Calculated properties

Task: estimate the PBEsol result for Sc2Fe3Ir (R-3m) (parallel magnetic moments).
Answer: theoretical E_gap 0.00 eV

Task: estimate the HSE06 result for AgZn5 (Cmmm).
Answer: theoretical E_gap 0.00 eV

Task: estimate the HSE06 result for Ca2LaInS4 (P2/m) (+2.4% biaxial strain parallel to (001)).
Answer: theoretical E_gap 0.58 eV

Task: estimate the HSE06+D3 result for AlAsSiS (P3m1) ((0001) in-plane biaxial strain of +1%, no out-of-plane cell relaxation).
Answer: theoretical E_gap 1.97 eV

Q: What does HSE12s give for TaTi7N4 (P3m1)?
A: The theoretical E_gap is 0.00 eV.

Q: What does HSE06 give for SrLaAsSe (C2)?
A: The theoretical E_gap is 0.78 eV.

Task: estimate the SCAN result for K2CdGeTe4 (I-42m).
Answer: theoretical E_gap 0.87 eV

Task: estimate the LAK result for ordered In0.5Al0.5P0.25As0.75 (Cmmm) (4 GPa).
Answer: theoretical E_gap 0.00 eV

Task: estimate the HSE06 result for TiSn2SSe5 (P3m1).
Answer: theoretical E_gap 1.04 eV

Task: estimate the MGGAC result for C5H4N2O3Se2 (P-1) (at 6 GPa).
Answer: theoretical E_gap 2.17 eV

Q: What does WC give for Ti3W (Immm)?
A: The theoretical E_gap is 0.00 eV.

Task: estimate the WC result for Sr4Ga2Ge2BiAs (Pm).
Answer: theoretical E_gap 0.00 eV

Q: What does HSEsol give for Ca2Ga2O5 (Ima2) (+2.4% uniaxial strain along [010], other dimensions held)?
A: The theoretical E_gap is 3.58 eV.

Q: What does WC give for Ir4CuAl3 (Pmmm)?
A: The theoretical E_gap is 0.00 eV.

Q: What does GW (G₀W₀@HSE06) give for AgAuCdSiS4 (I-4)?
A: The theoretical E_gap is 1.87 eV.

Task: estimate the HSE06+D3(BJ) result for C12H12Br4CuN2 (P-1) (remark: doubtful: a missing or small moment may come from starting with too little spin, or none).
Answer: theoretical E_gap 0.00 eV